First-principles data

Task: estimate the r2SCAN-D4//PBE0-D3(BJ) result for the gas-phase reaction NbO(OtBu)3 → NbO(OH)(OtBu)2 + Me2C=CH2 (remark: not checked against measurements).
Answer: enthalpy of activation, ΔH‡, at T = 298 K for one step 197.8 kJ mol⁻¹

Task: estimate the scalar-relativistic r2SCAN result for a free pair of neutral potassium and antimony atoms (lowest electronic state found, positive if the Sb end is positive).
Answer: electric dipole moment at an internuclear distance of 0.6 Å -3.24 D, electric dipole moment at an internuclear distance of 0.7 Å -1.58 D, electric dipole moment at an internuclear distance of 0.8 Å -0.83 D, electric dipole moment at an internuclear distance of 0.9 Å -2.96 D, electric dipole moment at an internuclear distance of 1 Å -5.42 D and electric dipole moment at an internuclear distance of 1.1 Å -5.99 D

Q: What does r2SCAN+rVV10 give for the reaction [C2H5O]* + Mo(CO)6 → [C2H5O]Mo(CO)5* + CO at a full inhibitor layer of ethanol (bound by EtOH → C2H5O* + ½ H2; 5.9 per nm²) on bare Mo(110) (1.54 nm² cell) (remark: not checked against measurements; the top may be a constrained point on the way into the layer)?
A: The transition-state energy relative to the separated reactants is 1.37 eV.

Task: estimate the ωB97X-D3(BJ) result for the gas-phase protolysis Co(tmeda)Cl2 + CH3OH → Co(tmeda)(CH3O)Cl + HCl (tmeda: tetramethylethylenediamine).
Answer: entropy change of the reaction at 298 K and 1 bar -9.5 J/(mol K) and ZPE contribution to the enthalpy of reaction -13.3 kJ mol⁻¹

Q: What does DFT-r2SCAN give for an O atom (neighbours In at 2.03 Å (which has 5 O), In at 2.06 Å (4 O), Zn at 2.06 Å (5 O); 3.49 Å from the defect) at an O vacancy holding one H (charge 0; as H on metal; the missing O was bonded to 1 In and 2 Zn; nearest metals Zn at 1.8 Å, Zn at 2.2 Å, Zn at 2.8 Å, In at 3.0 Å and Zn at 3.3 Å) in a-In–Ga–Zn–O with cation ratio In:Ga:Zn = 1:1:2 (remark: a learned potential made the glass; it may ionize in a larger cell; this form is never the stable one in HSE06)?
A: The l = 0 component of the spin population in the atom's PAW augmentation sphere is 0.008 electrons and the p-electron spin moment of the atom within its PAW sphere is 0.082 electrons.

Q: What does LDA + Landauer transport give for the bcc W(110) / 1 atomic plane of hcp Ti(0001) / bcc W(110) junction (listed from the bottom up, matched at 15:14:15 surface cells, strained by up to 1.3%, close-packed rows parallel) (remark: the same calculation in r2SCAN missed its lab check on sharp joins of pure metals; an idealized interface; a layer is distorted or partly rebuilt; its magnetic state is unsure)?
A: The RA is 0.982 fΩ m², the average reflection probability R is 47.8 % and the Landauer conductance per unit area is 0.4865 ×10¹⁵ S/m².

Task: estimate the DFT-r2SCAN result for an excess Ru atom in non-crystalline Si3N4 (charge 0, mean over cells' lowest sites) (remark: a learned potential made the glass; the guest binds to a flaw of the glass in some cells).
Answer: Bader charge on the Ru atom 0.09 e and net spin moment 1.5 μB

Task: estimate the HSE06 on r2SCAN geometries result for an O vacancy (charge +1; the missing O was bonded to 1 In and 3 Zn; nearest metals In at 1.9 Å, Zn at 2.2 Å, Zn at 2.5 Å, Zn at 2.5 Å and In at 3.3 Å) in amorphous In-Zn oxide (In:Zn = 1:3) (remark: not checked against measurements; a learned potential made the glass; it may ionize in a larger cell; this form is never the stable one in HSE06).
Answer: rms EPR linewidth ΔB_rms (whole pattern, In, Ga and H hyperfine structure) 349.6 mT, rms EPR linewidth ΔB_rms (whole pattern, In, Ga and H hyperfine structure, top-contributing nucleus left out) 41.4 mT and participation ratio (PR) of the spin density as a fraction of a roughly 150-atom cell 0.055

Task: estimate the LAK on r2SCAN geometries result for an O atom (bonded to 2 In and 1 Ga at 1.88 to 2.13 Å) in In-Ga-O in the amorphous phase (In:Ga at. ratio 1:2) (defect-free, quenched sample 2) (remark: such values missed their lab check; a learned potential made the glass).
Answer: ¹⁷O quadrupolar coupling constant C_Q 4.56 MHz

Q: What does ωB97M-V//ωB97X-D3(BJ) give for the GeH3⁺ + TaCl4 + 2e⁻ fragmentation channel of gas-phase Ta(GeH3)Cl4 under electron impact (remark: not checked against measurements)?
A: The thermodynamic threshold energy at 0 K is 9.59 eV.

Task: estimate the rev-vdW-DF2 result for the reaction Ru(CO)2* → Ru(CO)* + CO* on Ru(10-15).
Answer: TS Ru···C distance (bond cleavage) 2.24 Å, modulus of the imaginary harmonic frequency of the transition structure on a rigid slab 35 1/cm, net atomic Bader charges summed over the adsorbate in the transition state -0.59 e and zero-point energy contribution to the forward activation barrier 0.01 eV

Task: estimate the transition-state theory on optB88-vdW//r2SCAN+rVV10 result for the reaction Ge-H* + BuSH → Ge-SBu* + H2 (BuSH = butanethiol) on Si0.5Ge0.5(100)-(2×1), with one H on each dimer atom (1.22 nm² cell, gas at 10 Pa) (remark: r2SCAN+rVV10 missed its lab check on sticking probabilities; one random arrangement of the alloy; with estimated vibrations).
Answer: log k (base 10, k in s⁻¹) for the surface reaction from the adsorbed state at 250 °C -2.7

Task: estimate the PBE0-D3(BJ)//ωB97X-D3(BJ) result for the gas-phase dissociative electron attachment e⁻ + AcOEt → OAc + C2H5⁻ (parent molecule: ethyl acetate) (remark: not checked against measurements).
Answer: thermodynamic threshold energy at 0 K 3.95 eV

Task: estimate the DFT-r2SCAN result for an O atom (bonded to 1 In and 2 Ga; 3.25 Å from the defect) at an O vacancy (charge 0; the missing O was bonded to 3 In; nearest metals In at 1.7 Å, In at 1.9 Å, In at 2.3 Å, In at 3.1 Å and Ga at 3.3 Å) in a-In–Ga–Zn–O with cation ratio In:Ga:Zn = 2:1:1 (remark: not checked against measurements; a learned potential made the glass; with the core hole its sign may differ).
Answer: initial-state O 1s core-level binding energy shift relative to the O average in the defect-free film -0.14 eV and initial-state chemical shift of the O 1s XPS binding energy from the same atom's defect-free value -0.14 eV

Q: What does RPBE ΔSCF on r2SCAN+rVV10 geometries give for a C atom (bonded to H and 2 C; the 2nd highest in binding energy of 3 such) of gaseous toluene (isolated molecule)?
A: The C 1s XPS binding energy on the vacuum scale with single-line experimental calibration is 289.98 eV and the ΔBE(C 1s) vs. gas-phase CH4 (reference C bonded to 4 H) is -0.87 eV.

Task: estimate the r2SCAN + Kubo-Greenwood on PBEsol geometries result for structurally amorphous Co80Si20 (melt-quenched, begun with parallel moments, atoms at rest) (remark: the same calculation in PBEsol missed its lab check on glasses; this functional tends to overestimate metals' moments; a learned potential made the glass).
Answer: residual resistivity of one spin channel alone (spin parallel to the starting moments) 150 μΩ cm and residual resistivity of one spin channel alone (spin antiparallel to the starting moments) 370 μΩ cm

Task: estimate the scalar-relativistic r2SCAN result for an isolated pair of neutral Ag and Cd atoms (lowest electronic state found, positive if the Cd end is positive).
Answer: electric dipole moment at an internuclear distance of 2.4 Å 0.54 D and electric dipole moment at an internuclear distance of 2.6 Å 0.61 D

Task: estimate the PBEsol at r2SCAN's lattice result for the N_O-N_O complex in m-HfO2 (charge +1, at a 3-fold site of O, C1 symmetry).
Answer: length of the defect's N-N bond 1.360 Å

Q: What does scalar-relativistic r2SCAN give for an isolated pair of neutral Cu and Rh atoms (lowest electronic state found, spin-unrestricted)?
A: The expectation value of the total spin-squared operator S² at r = 2.2 Å is 2.03.

Q: What does PBE0-D3(BJ)//ωB97X-D3(BJ) give for the electron-attachment-induced fragmentation of vapor-phase SiH2(OSiH3) into SiH(OSiH3)⁻ and neutral H (remark: not checked against measurements)?
A: The thermodynamic threshold energy at 0 K is 1.67 eV.

Task: estimate the DFT-r2SCAN result for Ti substituting for Rh at the Σ3 (112)[1-10] symmetric tilt grain boundary in RhAl with the CsCl structure (most stable site, one solute atom per 0.87 nm²).
Answer: nearest Rh neighbor distance of the Ti solute 2.47 Å, nearest Al neighbor distance of the Ti solute 2.65 Å, Ti solute charge from Bader analysis 1.10 e, Hirshfeld magnetic moment of the Ti solute 0.81 μB and Voronoi volume VV of solute Ti 14.6 Å^3

Q: What does r2SCAN+rVV10 give for the reaction O-[C3H9Si]* + MoCl5 → O-MoCl4* + [C3H9Si]Cl at a full inhibitor layer of (dimethylamino)trimethylsilane (bound by SiMe3(NMe2) + H* → SiC3H9* + C2H7N; 2.7 per nm²) on amorphous WO3 with 4.1 × 10¹⁴ OH/cm² (model of W native oxide) (1.46 nm² cell) (remark: a surface atom is drawn up, over an unknown barrier; an unconfirmed saddle; one patch of a glass that a learned potential made)?
A: The Si–Cl distance of the forming or breaking bond in the activated complex is 2.60 Å, the Mo–O distance of the forming or breaking bond in the activated complex is 1.97 Å, the Si–O distance of the forming or breaking bond in the activated complex is 2.06 Å and the Mo–Cl distance of the forming or breaking bond in the activated complex is 2.36 Å.

Task: estimate the rev-vdW-DF2//r2SCAN+rVV10 result for the etch step *PtCl3 + *Cl → PtCl4(g) (the Pt is an adatom, and takes Cl from the terrace) on Pt(111) whose terrace holds 0.9 Cl atoms per nm² (1.07 nm² cell) (remark: not checked against measurements; its electronic state is in doubt; the open-shell product is less sure).
Answer: overall reaction energy to the desorbed products 4.20 eV, E_des of the gaseous product 4.17 eV and desorption energy of the gas-phase product from its most stable adsorbed configuration found 4.24 eV

Q: What does transition-state theory on optB88-vdW//r2SCAN+rVV10 (no better than guessing on published processes) give for the initial uptake of bis(ethylcyclopentadienyl)ruthenium after the inhibitor N,N-dimethylaniline (100 Pa; a full layer wherever it stays) on uncovered Ru(0001) compared with a SiOCH surrogate, methylated amorphous SiO2 carrying 2.8 Si-bound CH3 and 1.4 OH per nm² (precursor at 10 Pa) (remark: r2SCAN+rVV10 missed its lab check on sticking probabilities; first steps on ideal surfaces, not a film's selectivity; one patch of a glass that a learned potential made; the limits are for a further step that takes 1 s or no time; the slab may have a lower form; this approach missed its lab check on selectivity; uptake on Ru(0001) is rough; uptake on SiOCH may be too high)?
A: The lower bound on the uptake rate on Ru(0001) relative to that on SiOCH at 150 °C, as log10 is 2.2 and the upper estimate of log10 of the uptake rate on Ru(0001) relative to SiOCH at 150 °C is 5.9.

Q: What does ωB97M-V/SMD//B3LYP-D4 give for the second transition state in the aqueous cleavage of the Si-Si bond of SiH2(OH)-Si(SiH3)2GeH3 (a cluster model of SiGe) by F⁻ (3 further explicit waters, etchant at 1 mol/L, associative path; at this point: Si-Si breaks) (remark: the vibrations don't confirm a saddle)?
A: The WBI of the Si–Si bond to the leaving group is 0.59, the IAO charge on the central Si atom is 1.19 e and the IAO charge on the leaving Si is -0.31 e.

Q: What does PBEsol on HSE06 geometries give for N_i in wurtzite GaN [P63mc, no. 186] (charge +2, spin 1/2, about C1 symmetry, nucleus: Ga with 4 N at 1.88 to 2.05 Å, 2.7 Å from the atom with the most spin) (remark: the isotropic part lacks core polarization)?
A: The isotropic hf interaction constant a of ⁶⁹Ga is 100 MHz and the ⁶⁹Ga anisotropic hyperfine parameter b (A∥ = a + 2b) is 21.8 MHz.

Task: estimate the transition-state theory on rev-vdW-DF2//r2SCAN+rVV10 result for the reaction MoO2(acac)2 → C10H13MoO6* + H* (by C-H scission; MoO2(acac)2 = bis(acetylacetonato)dioxomolybdenum) at a full inhibitor layer of aniline (bound by aniline → C6H6N* + ½ H2; 2.0 per nm²), less one molecule per cell, on clean (110) surface of tungsten (1.48 nm² cell, gas at 10 Pa) (remark: not checked against measurements; with estimated vibrations).
Answer: common logarithm of the net per-site reaction rate in s⁻¹ at 150 °C, competition from other reactions ignored 4.2, common logarithm of the net per-site reaction rate in s⁻¹ at 250 °C, competition from other reactions ignored 4.1 and common logarithm of the net per-site reaction rate in s⁻¹ at 350 °C, competition from other reactions ignored 4.1

Q: What does r2SCAN+rVV10 give for the band of the O-C stretch of CH3 bonded to O (one mode per cell) at the reacting site after the step N-H* + Hf(MeCp)2Me(OMe) → N-Hf(MeCp)2(OMe)* + CH4 on β-Si3N4(0001) with 6.0 NH2/nm² and 6.0 NH/nm² (1.5 nm² cell) (remark: the product may have lower forms)?
A: The mean internuclear distance r of the bonds taking part in the stretch is 1.397 Å, the longitudinal interatomic force constant (Cartesian IFC) of the bond is 22.6 eV/Å² and the share of the assigned vibration in the band is 71 %.

Task: estimate the DFT-r2SCAN result for monoclinic (P21/c) ZrO2 with Sr on 3.12% of the cation sites and compensating vacancies on 1.56% of the O sites (stress-free, one quasi-random Zr31SrO63 cell).
Answer: mean strain-clamped static permittivity, electronic plus ionic 20.3, ε_min^S (static, smallest principal value) 16.9, intermediate principal static dielectric constant at constant strain 21.4 and maximum principal value of the clamped static dielectric tensor (constant strain) 22.6

Task: estimate the LAK + Boltzmann transport with a constant relaxation time result for Nb3Te [Pm-3n, no. 223] (r2SCAN structure) (remark: the same calculation in r2SCAN missed its lab check on Hall coefficients for a constant mean free path).
Answer: ordinary RH at 295 K (low-field limit, negative if electron-like) -3.85 ×10⁻¹⁰ m³/C

Task: estimate the r2SCAN+rVV10 on rescaled rev-vdW-DF2 geometries result for a single In-for-Ti substitution 4.0 Å under the terminating Al plane of Al3Ti(110) (remark: the same calculation in rev-vdW-DF2 missed its lab check on pure metals).
Answer: ΔE for host + InH3(g) → host with In in place of one Ti + 3/2 H2(g) + Ti(s) 0.31 eV

Q: What does r2SCAN-D4/SMD//B3LYP-D4 give for the aqueous cleavage of the Si-H bond of Si(AsH2)(SiH3)(OH)-H (a cluster model of silicon with arsenic) by OH⁻ (3 further explicit waters, etchant at 1 mol/L, associative path) (remark: this method missed its lab check; in ωB97M-V/SMD it lies below a neighboring minimum, so is no barrier from that side)?
A: The ΔG‡ for H transfer via TS3 measured from the separated reactants at 25 °C is 6.0 kJ mol⁻¹.